ωB97M-V//ωB97X-D3(BJ) gives gaseous Cd(OH) (name: hydroxocadmium) a Cd 5s weight in the excess-electron MO of the relaxed anion of 66 %, an O 2p weight in the excess-electron MO of the relaxed anion of 21 %, a fraction of the relaxed anion's excess-electron orbital outside the occupied free-atom shells of 10 % and a r_rms (added-electron orbital, anion at its optimized geometry) of 2.2 Å.

ωB97M-V//ωB97X-D3(BJ) gives gaseous CdH2 (name: cadmium dihydride) (remark: the ion is at best metastable) a Cd 5s weight in the excess-electron MO of the relaxed anion of 21 %, a H 1s weight in the excess-electron MO of the relaxed anion of 18 %, a fraction of the relaxed anion's excess-electron orbital outside the occupied free-atom shells of 60 % and a r_rms (added-electron orbital, anion at its optimized geometry) of 2.7 Å.